{"compound": "Cs2USe2Br2", "space_group": "I4/mmm", "method": "r²SCAN+rVV10", "mh* (ab plane) [m0]": 10, "c-axis hole mass mh,c [m0]": 27}